Calculated properties

1. RuPd2Co3Si3 in Amm2: PBEsol net magnetic moment 0.2 μB per atom
2. MnCoPd2 in Pmmm: LAK net magnetic moment 1.7 μB per atom
3. VTaO4 in P-4m2: r²SCAN net magnetic moment 0.3 μB per atom
4. VPtS4 in P-3m1: PBEsol net magnetic moment 0.2 μB per atom
5. EuNi2Ge2 in I4/mmm: revPBE net magnetic moment 1.4 μB per atom
6. CrBr3, sheet, biaxially strained in plane by +1%: WC net magnetic moment 0.8 μB per atom
7. Mo9CoB6 in I4/m: PBE net magnetic moment 0.0 μB per atom
8. SrMn2O3 in Cmmm: PBE net magnetic moment 1.2 μB per atom
9. RbV3TaO9 in Pmn21: PBE+U net magnetic moment 0.2 μB per atom
10. LiV2O4 in P21/m, under uniaxial strain of -4.5% in the [001] direction, other dimensions fixed: PBE net magnetic moment 0.4 μB per atom
11. BaSrRu2O6 in Imm2: TPSS net magnetic moment 0.4 μB per atom
12. BiFeO3 in R3c, (0001) plane strained biaxially by -0.5%: HSEsol (remark: not the ground state) net magnetic moment 1.0 μB per atom [experiment: BiFeO3 (perovskite): saturation moment per atom 0.01 μB (in a saturating field, 5 K, weak ferromagnetism of canted antiferromagnet, epitaxial film, SQUID magnetometry)]